Calculated properties

* (Nb₂O₅)₀.₁₄₉(PbO)₀.₁₈₄(TeO₂)₀.₆₆₇ glass: r2SCAN+rVV10 (remark: a learned potential made the glass) specific mass 5.71 g/cm³
* Ge₁₀As₃₅Te₁₉.₂Se₃₅.₈ glass: a learned potential specific mass 4.539 g/cm³, atomic number density ρ_0 31.679 atoms/nm³, MCN 2.582